With PBEsol ΔSCF on r2SCAN+rVV10 geometries, we obtain for a surface W atom (bonded to 14 W; 2.2 Å below the surface's top heavy atom; one of 16 alike) of clean W(110) (remark: its lab check passed, but had no case like this) a core-level W 4f7/2 binding energy (from the Fermi level, calibrated to one measured line) of 31.41 eV and a core-level W 4f7/2 binding-energy shift (relative to the substrate's own line) of 0.02 eV.